Computed values

the reaction HfH(NH2)CpCl* → HfHCpCl* + NH2* on Hf/N-terminated HfN(100) | rev-vdW-DF2 | hafnium-nitrogen distance in the activated complex (bond being broken): 3.08 Å | ν‡ (magnitude of the imaginary frequency, fixed slab): 189 1/cm | net charge on the adsorbate at the saddle point (Bader partitioning): -0.97 e | ZPE correction to Ea,fwd: -0.04 eV